{"compound": "low-density a-InGaZnO4 (ρ = 5.53 g/cm³)", "system": "O atom (bonded to 2 In and 1 Zn; 3.30 Å from the defect) at an O vacancy holding one H (charge -1; as H on metal; the missing O was bonded to 3 In and 1 Ga; nearest metals Ga at 2.0 Å, In at 2.2 Å, In at 2.3 Å, In at 2.7 Å and In at 3.0 Å)", "method": "r2SCAN", "remark": "not checked against measurements; a learned potential made the glass; metals trap two of the electrons, and in HSE06 such forms are almost never as stable as charge +1; without the cell's charged background, about 0.2 eV higher per unit of positive charge; with the core hole its sign may differ", "initial-state chemical shift of the O 1s binding energy from its mean in the defect-free film [eV]": -0.47, "change in the atom's initial-state O 1s binding energy on introducing the defect [eV]": 0.11}